HfGeTe4(110) slab (Cmc21), 11.5 Å slab; PBE0@PBE; computed Eg^dir: 1.682 eV
GeSi2N4(010) slab (P21/m), 7.5 Å slab; DFT-LDA; computed Eg^dir: 0.893 eV